Simulation summary

I substituting for Te in Sc2TeSe (space group P63/mmc) (1 in 8) was studied in r2SCAN+SOC (remark: doubtful: it includes the strain energy of another functional's geometry), where its substitution energy equals 1.11 eV.
Within MACE-MPA-0 (machine-learned potential), a Bi-for-Ca substitution in cubic Ta₂Ca₂O₇ (space group Fd3̄m, No. 227) (1 in every 8 substituted) is found to have a substitution energy of 4.83 eV.
Ge substituting for P in Al6N5P (space group P31m) (1 in 6) was studied in MACE-MPA-0+D3(BJ) (machine-learned potential), where its substitution energy equals 3.82 eV.
Within PBEsol, an Ag-for-Mg substitution in tetragonal In₅NiMg (space group P4/mmm, No. 123) (1 in every 4 substituted) is found to have a substitution energy of 0.53 eV.